Computed values

* a single Co adatom at a B step (with a triangular microfacet) of Ir(111): r2SCAN+rVV10 (remark: this method missed its lab check on metal adatoms; the program warned about an electronic state) ΔE_ads at the bottom of the step, from the free atom (negative for exothermic adsorption) -4.934 eV